First-principles data

- AsB4Sb3 in P-43m: LDA bulk modulus B_0 116 GPa
- MnFeTe2 in P-3m1: PET-OMat-S (machine-learned potential) bulk modulus B_0 54 GPa